DFT results

β-Si3N4(0001) surface terminated with 6.0 NH2 and 6.0 NH per nm², band of the antisymmetric deformation of CH3 bonded to N (mixed with the antisymmetric deformation of CH3 bonded to C; 4 modes per cell) at the reacting site after the step N-H* + Mo(NtBu)2(NMe2)2 → N-Mo(NtBu)2(NMe2)* + HNMe2, 1.5 nm² cell | r2SCAN+rVV10 (remark: the product may have lower forms) | contribution of the assigned motion to the band 69 %
monoclinic zirconium(IV) oxide in P2_1/c, defect pair of scandium on the zirconium site and magnesium on the zirconium site, charge -1, atom: Mg with 7 O at 2.04 to 2.32 Å, part of the defect | PBEsol ΔSCF on r2SCAN geometries (remark: such values missed their lab check, which had only other elements; the frozen core may make Mg's shifts 10 to 20% too large) | Mg 2p core-level binding energy shift relative to substitutional Mg on the Zr site in charge state -2 0.30 eV
amorphous oxide with a metal composition of In:Ga:Zn = 1:1:2, O atom (neighbours Zn at 1.95 Å (which has 4 O), In at 2.12 Å (6 O), In at 2.14 Å (5 O), In at 2.29 Å (6 O)), defect-free, quenched sample 7, 1 eV broadening, energy scale calibrated to ZnO's measured peak | r2SCAN with half a core hole (remark: such values missed their lab check; a learned potential made the glass) | rising-edge energy at 0.25 Mb in the O K-edge absorption spectrum 531.29 eV | center of gravity of the O K-edge absorption from 528 to 548 eV 538.72 eV | position of the 1st of 4 absorption peaks at the O K edge 533.0 eV | hν at the 2nd of 4 O K-edge absorption maxima 537.2 eV | oxygen K-edge NEXAFS peak position (3rd peak out of 4) 538.9 eV | O K-edge XAS peak position (4th of 4 peaks) 540.4 eV
amorphous InGaZnO4, Ga atom (neighbours O at 1.86, 1.90 and 1.90 Å; H at 1.54 Å; nearest metal Ga at 3.16 Å; 1.54 Å from the defect) at an O vacancy with one H 2.3 Å away (charge -1; as H on metal; the missing O was bonded to 1 In and 2 Ga; the metals nearest to the vacant site are Ga at 1.5 Å, Zn at 1.6 Å, Zn at 2.3 Å, Ga at 2.5 Å and Ga at 3.0 Å) | DFT-r2SCAN (remark: not checked against measurements; a learned potential made the glass; metals trap two of the electrons, and in HSE06 such forms are almost never as stable as charge +1; without the cell's charged background, about 0.2 eV higher per unit of positive charge; with the core hole its sign may differ) | Ga 1s binding energy shift without final-state effects, relative to the Ga average in the defect-free film 0.30 eV | defect-induced initial-state shift in the Ga 1s binding energy of the same atom 0.07 eV
bare hexagonal La2O3(0001), Cl atom (in Cl3Si; bonded to Si, and to La of the surface; one of 3 alike) of reacted SiCl4 (split into Cl3Si (on La and O) and Cl (on La)), coverage 0.83 per nm² | r2SCAN+rVV10 (remark: other products may be lower) | internuclear distance of the chlorine-silicon bond 2.04 Å | Cl–La bond length to the surface 3.47 Å | Δz above the uppermost heavy atom of the adsorbate-free surface 2.8 Å
uncoated ZrN(100) substrate, ordered monolayer of the phosphonic acid C12H27O3P (R-PO(OH)2 → RPO3H* + ½ H2, R = dodecyl), 3.82 molecules per nm², 2 per cell | optB88-vdW on rev-vdW-DF2 geometries (remark: not checked against measurements) | reaction energy per molecule relative to the uncoated surface and gas-phase molecules (negative = favorable) -5.44 eV
amorphous oxide of In and Zn in the atomic ratio 1:5, O atom (neighbours Zn at 1.93 Å (which has 4 O), Zn at 1.96 Å (4 O), Zn at 2.00 Å (4 O), In at 2.15 Å (5 O)), defect-free, quenched sample 3, 1 eV broadening, energy scale calibrated to ZnO's measured peak | r2SCAN with half a core hole (remark: such values missed their lab check; a learned potential made the glass) | rising-edge energy at 0.25 Mb in the O K-edge absorption spectrum 531.83 eV | center of gravity of the O K-edge absorption from 528 to 548 eV 538.91 eV | position of the 1st of 5 absorption peaks at the O K edge 533.9 eV | hν at the 2nd of 5 O K-edge absorption maxima 535.5 eV | oxygen K-edge NEXAFS peak position (3rd peak out of 5) 537.5 eV | O K-edge XAS peak position (4th of 5 peaks) 541.4 eV
gas-phase addition MoO2(acac)2 + NH3 → Mo(NH2O)(acac)2(OH), acac: acetylacetonate | PBE0-D3(BJ)//ωB97X-D3(BJ) (remark: not checked against measurements) | ΔH‡ (298 K, triplet path, vs. separated reactants) 267.3 kJ/mol
fluorinated β-Ga2O3(010) with 11.6 F/nm², reaction Ga* + 3 F* + 2 NH3(g) → Ga vacancy + GaF(NH2)2(g) + 2 HF(g) at a top Ga atom (originally bonded to 3 F and 2 O), 1.37 nm² cell | ωB97M-V//r2SCAN+rVV10 (remark: r2SCAN+rVV10 missed its lab check on which materials etch; the surface is metastable, as it has a lower form) | energy of the overall reaction per atom removed 5.56 eV
monoclinic hafnium(IV) oxide, defect pair of interstitial lithium and indium on the hafnium site, charge -1, spin 1/2, about C1 symmetry, nucleus: In with 7 O at 2.14 to 2.42 Å and 1 Li at 2.42 Å, part of the defect, 4.95 Å from the atom with the most spin | DFT-HSE06 (remark: this charge is never the stable one) | C_Q(¹¹⁵In) 87.9 MHz | η_EFG 0.82 | spin-up minus spin-down electron count in the atom's Voronoi cell 0.000 electrons
amorphous oxide with a metal composition of In:Ga:Zn = 1:2:1, O atom (bonded to 2 Ga and 1 Zn; 2.74 Å from the defect) at an O vacancy holding one H (charge +1; as H on metal; the missing O was bonded to 1 In and 2 Ga; nearest metals Ga at 1.7 Å, In at 2.7 Å, Ga at 2.9 Å, Ga at 3.0 Å and Zn at 3.1 Å) | HSE06 on r2SCAN geometries (remark: such values missed their lab check; a learned potential made the glass) | ¹⁷O quadrupole coupling constant (C_Q) -4.80 MHz
cubic yttrium sesquioxide, defect pair of nitrogen on the oxygen site and hafnium on the yttrium site, charge +1, spin 1/2, on the Y site with 6 O at a mean 2.28 Å, about C1 symmetry, nucleus: O with 4 Y at 2.21 to 2.34 Å, 4.66 Å from the atom with the most spin | r2SCAN on HSE06 geometries (remark: in a test radical the isotropic part was over 25% off the all-electron value) | ¹⁷O Fermi contact term -5.80 MHz | A_dip(¹⁷O) (A∥ = A_iso + 2A_dip) -2.74 MHz
initially bare CoSi2(111), ending in a Si-Co-Si trilayer, after adsorbing 8.2 N per nm², 1.10 nm² cell | r2SCAN+rVV10 (remark: a rebuilt layer, which a real surface needn't reach; from a provisional projection) | mean N-Si ICOHP for added N bonded to 3 Si -7.58 eV | mean ICOBI per N–Si bond, added N with 3 Si neighbors 0.79
amorphous oxide with a metal composition of In:Ga:Zn = 1:4:1, O atom (bonded to 1 In, 2 Ga and 1 Zn at 1.88 to 2.40 Å), defect-free, quenched sample 5 | LAK on r2SCAN geometries (remark: such values missed their lab check; a learned potential made the glass) | ¹⁷O quadrupole coupling constant (C_Q) -4.01 MHz
a-Y2Si2O7, reaction Y-O + NH3 → Y-NH2 + H-O of one molecule with one Y-O bond, at one 2.3 Å bond picked as typical, with the attacked Y bonded to 7 O, and the leaving O to 1 Si and 3 Y at angles of 98°, 105° and 129° to the bond, in the product | r2SCAN+rVV10 (remark: a learned potential made the glass; other bonds change too; the attacked bond doesn't fully break) | Y–O distance for the scissile bond (attacked to departing atom) 2.33 Å | interatomic distance from the attacked Y center to the N of the reacting molecule 2.43 Å | distance between the N of the molecule and the transferred H 3.07 Å | distance between the leaving O and the transferred H 1.05 Å
2H-WSe2 in P63/mmc, N on Se's site next to Nb on W's site, 2H polytype, at the measured lattice, charge -1, Cs symmetry, local vibrational mode: the highest of 3 | DFT-PBEsol | harmonic wavenumber 586 1/cm